Simulation summary

Compound  Theory  Remark  Result
decomposition of adsorbed cyclo[C(CC)CHCHC(CO)CHCH] to adsorbed cyclo[C(CC)CHCHCCHCH] and adsorbed CO on Ru(101̄1)  harmonic transition-state theory on RPBE//rev-vdW-DF2  -  log₁₀ of the forward rate constant k_f (s⁻¹) at 200 °C 9.0; log₁₀ of the forward rate constant k_f (s⁻¹) at 300 °C 10.1; log₁₀ of the forward rate constant k_f (s⁻¹) at 400 °C 10.8; base-10 logarithm of the per-site reverse rate constant in s⁻¹ at 300 °C and unit coverages 6.1
HF* + O* → OH* + F* on Mo(110)  harmonic transition-state theory on r2SCAN+rVV10//rev-vdW-DF2  the same calculation in rev-vdW-DF2 missed its lab check on barriers  log₁₀(k_1/s⁻¹), forward step, per site with θ = 1 for each adsorbed reactant, T = 200 °C 12.6; log₁₀(k_1/s⁻¹), forward step, per site with θ = 1 for each adsorbed reactant, T = 300 °C 12.4; log₁₀(k_1/s⁻¹), forward step, per site with θ = 1 for each adsorbed reactant, T = 400 °C 12.3; base-10 logarithm of the per-site reverse rate constant in s⁻¹ at 300 °C and unit coverages 7.9